At the r²SCAN level, In2MgPd2 (space group P-3m1, #164) shows an incompressibility of 97 GPa. At the r²SCAN level, BGaRh3 (space group P63/mmc, #194) shows an ε′(633 nm) of -5.0 and an imaginary part of the relative permittivity at 633 nm of 27.